Calculated properties

Within DD-r²SCANH, MgCN2 (magnesium cyanamide) (space group No. 166) is found to have a difference between the lowest direct and fundamental band gaps (E_dir − Eg) in DD-r2SCANH of 0.70 eV. Within r2SCAN, NiIr3 (space group No. 139) is found to have a largest atomic magnetic moment of 0.73 Bohr magnetons, a μ_0M_s of 0.27 T, a magnitude of the spin polarization at the Fermi level of 19 % and an energetic preference for ferromagnetism over the lowest-lying alternative ordering of 16 meV per magnetic atom. A native oxygen interstitial in Te6O11Cl2 (space group No. 63) was studied in the study of a defect in DD-RSH-CAM (with r²SCAN+rVV10's lattice and size correction), where its donor ionisation energy EC − ED calculated with DD-RSH-CAM equals 3.82 eV, its DD-RSH-CAM acceptor transition level of the defect relative to the valence band maximum equals 2.44 eV and its DD-RSH-CAM depth of the defect's deepest level from the nearer band edge equals 2.44 eV. Within RPA, on RPBE's structures, the (001) surface of Nb3AlC (space group Cmcm) is found to have a CO adsorption energy (RPA) of -2.52 eV. Within derived from HSE06, and from the study of self-trapping (r²SCAN+rVV10, with the carrier's self-interaction removed), with any spin-orbit correction, BiAl(BO3)2 (space group No. 148) is found to have a calculated band gap (including any spin-orbit correction) minus the self-trapped hole level depth of 3.19 eV. Within PBEsol, the (010) Sc5Pd2Ga5 surface (space group No. 71) is found to have an E_vac − EF of 3.85 eV. zinc silicate phase II was studied in r²SCANh, where its calculated smallest direct gap equals 4.48 eV, its density equals 4.70 g/cm^3 and its formation energy with respect to competing phases equals 17 meV per atom. Measurements on Zn2SiO4 (willemite, R-3) find a band gap of 5.4 eV and a density of 4 g/cm³ (specific gravity of mineral). The (10-12) surface of ThHf2N3 (space group P-3m1) was studied in r2SCAN, where its γ_surf equals 1.56 J/m². the (107) Sc3Ag4Al4 surface (space group No. 71) was studied in r2SCAN, where its γ_surf equals 1.20 J/m². Mg2Pd2Si (space group Immm) was studied in r2SCAN, where its enthalpy of formation equals -0.59 eV/atom. CaHf2Ir3 (space group P-3m1) was studied in r2SCAN, where its density equals 14.97 g/cm^3, its formation energy with respect to competing phases equals 93 meV per atom, its cohesive energy per atom equals 6.81 eV/atom and its density of states at the Fermi energy equals 0.62 per eV per atom. Within RPBE, the (010) surface of FeCo2Sn3 (space group Pmma) is found to have an adsorption energy of atomic hydrogen at the GGA-RPBE level of -0.48 eV, a RPBE Ead(OH) of -0.12 eV and a difference in adsorption energy (H minus OH) calculated with the RPBE functional of -0.37 eV. TiGeSi (space group No. 15) was studied in r2SCAN, where its magnetic moment equals 0.00 μB/atom. Within r2SCAN, Zn7TiTa8O28 (space group No. 1) is found to have a rigidity modulus of 51 GPa and a modulus of elasticity in tension of 134 GPa. Within r²SCAN+rVV10, a neutral Cd vacancy in HgCd3Te4 (space group I-42m) is found to have a change in total cell magnetization due to one vacancy of 0.00 Bohr magnetons. CrTa11N12 (space group No. 155) was studied in PBEsol, where its atomic volume equals 10.4 A^3/atom. Sc2Mg3Co (space group No. 123) was studied in r2SCAN, where its largest atomic magnetic moment equals 1.52 Bohr magnetons, its μ_0M_s equals 0.00 T, its magnitude of the spin polarization at the Fermi level equals 0.00 % and its energetic preference for ferromagnetism over the lowest-lying alternative ordering equals -10 meV per magnetic atom. BiAl53N54 (space group No. 146) (non-spin-polarized) was studied in r2SCAN, where its atomic volume equals 10.6 A^3/atom. Within HSE06, Cd2Si2AsP3 (space group C2) is found to have a calculated smallest direct gap of 1.92 eV, a density of 4.26 g/cm^3 and a formation energy with respect to competing phases of 4 meV per atom. Sc5As2S (space group No. 62) was studied in r2SCAN, where its atomic volume equals 18.9 A^3/atom. Within r2SCAN, RhGe15Te8Se8 (space group No. 1) is found to have a magnetic moment of 0.00 μB/atom. Within r2SCAN, CaRh6Si3As (space group P-6m2) is found to have a bulk elastic modulus of 200 GPa. Within r2SCAN, VSe (vanadium monoselenide) (space group No. 194) is found to have a rigidity modulus of 52 GPa and a modulus of elasticity in tension of 128 GPa. Within r2SCAN, the (010) surface of Mg2Rh3Si (space group Cmmm) is found to have a γ_surf of 1.83 J/m². Within RPBE, the (010) Sc2WRu3 surface (space group No. 65) is found to have an adsorption energy of atomic hydrogen at the GGA-RPBE level of -0.95 eV, a RPBE Ead(CO) of -2.235 eV and a difference in adsorption energy (H minus CO) calculated with the RPBE functional of 1.29 eV. Within PBEsol, ZnTi3N2 (space group No. 194) is found to have a magnetic moment of 0.00 μB/atom. Within r2SCAN, a dilute Nb solute in ZnZr8N4 (space group I4/m) is found to have a solution energy of Nb on the Zn site of 0.26 eV, a solution energy of Nb on the Zn site at saturation of 0.26 eV and a change in supercell volume on replacing one zinc atom with niobium of 2.7 Å3. Within r2SCAN, CuZr4Te8 (space group No. 216) is found to have an atomic volume of 30.4 A^3/atom. Al4SiC4 (space group No. 186) was studied in r²SCAN+rVV10, where its density equals 3.05 g/cm^3, its formation energy with respect to competing phases equals 51 meV per atom and its cohesive energy per atom equals 5.83 eV/atom. Measurements on it find a density of 3.03 g/cm³ (hexagonal). Within r2SCAN, LiSr2NiN2 (space group P42/mnm) (remark: the magnetic order is undecided) is found to have a largest atomic magnetic moment of 0.70 Bohr magnetons, a μ_0M_s of 0.00 T, a magnitude of the spin polarization at the Fermi level of 0.00 % and an energetic preference for ferromagnetism over the lowest-lying alternative ordering of -1 meV per magnetic atom. Within r2SCAN, Co10GaB3 (space group Fm-3m) is found to have a magnetic moment of 0.91 μB/atom. The (114) surface of LaSc2Si4 (space group Immm) was studied in r2SCAN, where its γ_surf equals 1.09 J/m².